First-principles data

GLLB-SC predicts that ordered GaSe₀.₇₅S₀.₂₅ in Cm, No. 8 has a reciprocal of the direction-averaged inverse hole effective mass of 0.396 mₑ.
DFT-PBE predicts that AlIn5WO12 in P1 has a reciprocal of the direction-averaged inverse hole effective mass of 3.352 mₑ and a mixing enthalpy with respect to R3̄ In₆WO₁₂ and R3̄ Al₆WO₁₂ of 15.03 meV atom⁻¹.
DFT-r2SCAN gives GeCN₂O in Cc, No. 9 a reciprocal of the direction-averaged inverse hole effective mass of 2.342 mₑ.
r²SCAN+rVV10 gives a freestanding sheet of β-H₂NiO₂ (layer count 2) a reciprocal of the direction-averaged inverse hole effective mass of 1.124 mₑ and a largest local magnetic moment (spin contribution) of 1.688 μ_B.
SCAN predicts that HgIn2S4 in Fd-3m has a reciprocal of the direction-averaged inverse hole effective mass of 0.860 mₑ.
r²SCAN+D3(BJ)-ATM gives Ga₄Te₂SeS in Cm, No. 8 a reciprocal of the direction-averaged inverse hole effective mass of 0.345 mₑ and a mixing enthalpy with respect to Cm Ga₄Se₃S and Cm Ga₄Te₃S of 1.647 meV atom⁻¹.
DFT-PBE predicts that ordered Na₀.₆₂₅Li₀.₃₇₅F in I4/mmm, No. 139 has a reciprocal of the direction-averaged inverse hole effective mass of 2.424 mₑ.
MS2 gives BiSbSTe₂ in R3m, No. 160 a reciprocal of the direction-averaged inverse hole effective mass of 0.125 mₑ.
DFT-r2SCAN gives Ag₂As₂S₃TeSe₂ in Cm, No. 8 a reciprocal of the direction-averaged inverse hole effective mass of 0.501 mₑ.
DFT-PBE predicts that ScAlZnO₄ in R3m, No. 160 (remark: doubtful) has a reciprocal of the direction-averaged inverse hole effective mass of 1.944 mₑ.
DFT-r2SCAN predicts that ordered In₀.₄Sc₀.₆N in C2/m, No. 12 (remark: doubtful) has a reciprocal of the direction-averaged inverse hole effective mass of 0.538 mₑ.
PBE+D3(BJ) gives a sheet of Sn3GeSe8 in P-3m1 (1 layer) a reciprocal of the direction-averaged inverse hole effective mass of 0.342 mₑ.
DFT-r2SCAN gives NaBiO3 in R-3c (remark: doubtful) a reciprocal of the direction-averaged inverse hole effective mass of 6.491 mₑ.
DFT-PBE gives Al2InGa3As2N4 in P1 (remark: doubtful) a reciprocal of the direction-averaged inverse hole effective mass of 0.289 mₑ.
PBE+D3(BJ) predicts that In₄TeSe₂S in Cm, No. 8 has a reciprocal of the direction-averaged inverse hole effective mass of 0.199 mₑ.
LAK predicts that Na2TaNbS6 in R3 has a reciprocal of the direction-averaged inverse hole effective mass of 1.036 mₑ.